Simulation summary

Formula	Case	Method	Remark	Result
amorphous InGaZnO4 with 6.9 OH groups/nm²	surface O atom (bonded to H and Ga, and to Si of the adsorbate; 1.1 Å below the adsorbate-free surface's top heavy atom) beside intact adsorbed SiH(NMe2)3, 0.86 nm⁻² coverage	PBEsol ΔSCF on r2SCAN+rVV10 geometries	its lab check passed, but had no case like this; one small patch, and a learned potential made the glass; the surface is metastable, as it has a lower form; at best metastable, as a reacted form is lower	O 1s core ionization energy (relative to the vacuum level of the surface with no adsorbate, calibrated using one experimental peak) 536.36 eV; O 1s core-level shift with respect to the substrate line 1.72 eV
amorphous phase of SiO2	one triplet O2 molecule, at one cell's bottleneck, in a ring of 9 Si and 9 O atoms, centred 2.25 Å from the nearest atom of the undisturbed glass, closest contact O to O 2.56 Å, at the transition state	r2SCAN+rVV10	a learned potential made the glass; the search can miss sites where the gas takes an electron or reacts	highest harmonic frequency from the guest-only partial Hessian 1630 cm⁻¹; 2nd highest harmonic frequency of the guest (host atoms fixed) 280 cm⁻¹; guest harm. vib. freq. (3rd highest, glass fixed) 270 cm⁻¹; harmonic vibrational frequency of the guest's 4th highest mode with the glass atoms frozen 150 cm⁻¹; harmonic vibrational frequency of the guest's 5th highest mode with the glass atoms frozen 130 cm⁻¹